DFT results

Hf2ScN (P63/mmc), +1.2% uniaxial strain along [11-20]; DFT (r2SCAN); volume 17.8 Å³/atom